Calculated properties

rhombohedral Sb2Te3 [R-3m], Cd on Sb's site; HSE06; nearest-neighbor Cd-Te distance (charge state -1) 2.95 angstrom; displacement of Cd from the lattice site in charge state -1 0.11 angstrom
amorphous indium gallium zinc oxide with an atomic ratio of In:Ga:Zn = 2:1:3, In atom (bonded to 6 O; 3.97 Å from the defect) at interstitial H (charge -1; as H on metal; nearest metals Zn at 1.7 Å, Ga at 1.8 Å, In at 2.6 Å, Ga at 3.0 Å and Zn at 3.0 Å); r2SCAN (remark: such values missed their lab check, which had only other elements; a learned potential made the glass; usually not the lowest form at this charge; the sign means little, as η is near 1); indium-115 quadrupolar coupling C_Q 136 MHz; electric field gradient asymmetry parameter 0.91
amorphous In-Zn oxide (In:Zn = 1:2), In atom (bonded to 5 O at 2.09 to 2.20 Å), defect-free, quenched sample 3; LAK on r²SCAN geometries (remark: such values missed their lab check, which had only other elements; a learned potential made the glass); indium-115 quadrupolar coupling C_Q 268 MHz
reaction TaBr5(g) + Si2Cl6(g) → Ta(SiCl3)Br4(g) + SiBrCl3(g); ωB97X-D3(BJ); length of the first reactant's tantalum–bromine bond undergoing reaction 2.46 angstrom; Mayer bond index for the Ta-Br bond that reacts in the first reactant 1.15; Hirshfeld partial charge on the Ta atom of the first reactant 0.48 e; length of the reacting Si–Si bond in the second reactant 2.31 angstrom; MBO of the reacting Si–Si bond in reactant 2 0.90; Hirshfeld charge of the reacting Si atom in the second reactant 0.24 e
pristine Pt(111), O atom (in C5O5W; bonded to C; O-C 1.16 Å; one of 4 alike) of the adsorbed product of the step W(CO)6 → W(CO)5* + CO*, coverage 0.94 per nm²; r²SCAN on r²SCAN+rVV10 geometries (remark: the program warned about the relaxation's electronic state; the product may have lower forms); ground-state q_Bader(O) -1.11 e; Bader atomic charge q(O) in the core-hole final state, hole charge counted -0.72 e; gain in QTAIM electron population of the adsorbate due to the core hole (exaggerates the charge transfer) 0.85; max–min spread in initial-state O 1s chemical shifts among like atoms 0.83 eV
HfO2 [Pca21], Sr on Hf's site next to Ta on Hf's site, charge 0, spin 1/2, about C1 symmetry, nucleus: Sr with 8 O at 2.31 to 3.05 Å, part of the defect, 2.32 Å from the atom with the most spin; HSE06 (remark: this charge is never the stable one; the electron may be partly the host's own; the sign means little, as η is near 1); electric quadrupole coupling constant of strontium-87 -40.9 MHz; asymmetry parameter η 0.97
α-cristobalite SiO2 (101) with silanol number αOH = 4.9 nm⁻² (single silanols), C atom (in C4H12NOSi; bonded to 2 H, N and C; one of 2 alike) of the adsorbed product of the step O-SiH2(NEt2)* + N2O → O-SiH(NEt2)(OH)* + N2 (earlier: SiH2(NEt2)2 binds at O-H and loses NEt2 as HNEt2), coverage 0.61 per nm²; r²SCAN ΔSCF on r²SCAN+rVV10 geometries (remark: not checked against measurements; the product may have lower forms); C 1s binding energy shift relative to the C bonded to 2 H, N and C in SiH2(NEt2)2 vapor -0.19 eV
zinc-blende InP [F-43m], Tc on In's site, net spin 2 μB at charge +2 and 1 μB at charge +1; DD-r²SCAN; mass-weighted displacement ΔQ between charge states +2 and +1 1.41 amu^½ Å; peak atomic displacement for the +2/+1 charge-state pair 0.04 angstrom
rock salt Zn0.67Mg0.33O with Se on 2.08% of the anion sites, stress-free, one quasi-random Zn32Mg16O47Se cell; r2SCAN (remark: not checked against measurements); unit-cell edge length a 4.276 angstrom
amorphous indium gallium zinc oxide with an atomic ratio of In:Ga:Zn = 2:1:1, O atom (bonded to 2 In, 1 Ga and 1 Zn; 3.38 Å from the defect) at an O vacancy holding one H (charge -1; as H on metal; the missing O was bonded to 1 In, 1 Ga and 1 Zn; nearest metals Ga at 1.5 Å, In at 1.8 Å, Zn at 2.1 Å, In at 3.6 Å and In at 3.6 Å); HSE06 on r²SCAN geometries (remark: such values missed their lab check; a learned potential made the glass; it may ionize in a larger cell; metals trap two of the electrons, and in HSE06 such forms are almost never as stable as charge +1); oxygen-17 quadrupolar coupling C_Q 1.55 MHz
gaseous RuH2F, name: fluorodihydridoruthenium; binary-encounter-Bethe (BEB) theory on Hartree-Fock orbitals with an ωB97M-V threshold (remark: not checked against measurements; a species has a lower, rearranged form); total electron ionization cross section at 10 eV 0.0235 Å²; total electron ionization cross section at 12 eV 0.128 Å²; total electron ionization cross section at 15 eV 0.755 Å²; total electron ionization cross section at 20 eV 2.22 Å²
the aqueous conversion of [WO3(C2H4NO2)2]²⁻ (distorted octahedral, singlet, ligand bound by 2 amine N and 1 carboxyl O) to [WO2(C2H4NO2)2(OH)2]²⁻ (octahedral, singlet, ligand bound by 2 amine N), balanced by liquid water; ligand, in any protonation state: glycinate; PBE0-D3(BJ)/SMD//B3LYP-D4 with no outer waters (remark: not checked against measurements); Gibbs energy change under standard-state conditions at 25 °C 30.3 kJ/mol
AlN, yttrium incorporated on the aluminum sublattice paired with a nitrogen-site vacancy, charge -1, spin 1, about Cs symmetry, nucleus: Y with 4 N at 2.20 to 2.89 Å, part of the defect and with the most spin; r²SCAN on HSE06 geometries (remark: the ground state is unsure); net unpaired spin inside the atomic Voronoi polyhedron 0.487 electrons
bare Ni(100) surface, etch step CF4(g) → CF3 (on 3 Ni) + F (on 2 Ni) (CF4 breaking its C-F bond), 0.96 nm² cell; transition-state theory on rev-vdW-DF2//r²SCAN+rVV10 (remark: not checked against measurements); log10 of the reaction rate per free site (s⁻¹) from the gas at 1 Torr and 25 °C -19.1; log10 of the reaction rate per free site (s⁻¹) from the gas at 1 Torr and 250 °C -9.2; log10 of the reaction rate per free site (s⁻¹) from the gas at 1 Torr and 600 °C -3.7; log10 of the kinetic constant in s⁻¹ for the adsorbed molecule passing over the barrier at 25 °C -10.9
N dangling bond (backed by two Si) with added H near the interface of SiO2 on Si3N4 (model 2), 1.6 Å into the amorphous Si3N4 from interface 2; HSE06 (remark: one site in one model; this method missed its lab check); A_iso(14N) of the atom with the highest spin population, q = +1 27.9 MHz
AbbA/CaaC/AccA/CbbC-stacked 4-layer GaSe, sites lettered from the bottom, anions in capitals; rev-vdW-DF2 (remark: not checked against measurements); valence band edge referenced to the upper vacuum level -5.448 eV; conduction band minimum relative to the top vacuum level -4.413 eV